DFT results

According to PBEsol + Boltzmann transport with a constant mean free path, SrIn in Fdd2 (r2SCAN structure, axes c < a < b) (remark: the same calculation in r2SCAN missed its lab check; so anisotropic that a polycrystal's value can lie far from the mean) has an ordinary weak-field Hall coefficient at 295 K (negative if electron-like) (field along a) of -34.6 ×10⁻¹⁰ m³/C, an ordinary weak-field Hall coefficient at 295 K (negative if electron-like) (field along b) of 15.7 ×10⁻¹⁰ m³/C, an ordinary weak-field Hall coefficient at 295 K (negative if electron-like) (field along c) of -46.0 ×10⁻¹⁰ m³/C and an ordinary weak-field Hall coefficient at 295 K (negative if electron-like) (averaged over directions) of -21.6 ×10⁻¹⁰ m³/C.
According to r²SCAN + Boltzmann transport with a constant relaxation time, cubic Laves phase NaPt$_{2}$ (r2SCAN structure) (remark: this method missed its lab check on Hall coefficients for a constant mean free path) has an ordinary weak-field Hall coefficient at 295 K (negative if electron-like) of 2.10 ×10⁻¹⁰ m³/C.
At the r²SCAN with spin–orbit coupling + Boltzmann transport with a constant relaxation time level, AgBi6S9 in C2/m (r2SCAN structure, axes b < a < c) (remark: the same calculation in r2SCAN missed its lab check on Hall coefficients for a constant mean free path; without dispersion, so weakly bound layers or chains may lie too far apart; a component's sign depends on the scattering that is assumed; so anisotropic that a polycrystal's value can lie far from the mean; numerically unsure, as it hardly conducts in one direction) shows an ordinary weak-field Hall coefficient at 295 K (negative if electron-like) (averaged over directions) of -18.6 ×10⁻¹⁰ m³/C.
At the HSE06 + Boltzmann transport with a constant relaxation time level, orthorhombic nickel monosilicide in Pmmn (r2SCAN structure, axes a < b < c) (remark: the same calculation in r2SCAN missed its lab check on Hall coefficients for a constant mean free path; the mean Hall coefficient's sign depends on the scattering that is assumed) shows an ordinary weak-field Hall coefficient at 295 K (negative if electron-like) (field along a) of 2.15 ×10⁻¹⁰ m³/C, an ordinary weak-field Hall coefficient at 295 K (negative if electron-like) (field along b) of -0.933 ×10⁻¹⁰ m³/C, an ordinary weak-field Hall coefficient at 295 K (negative if electron-like) (field along c) of 1.63 ×10⁻¹⁰ m³/C and an ordinary weak-field Hall coefficient at 295 K (negative if electron-like) (averaged over directions) of 0.949 ×10⁻¹⁰ m³/C.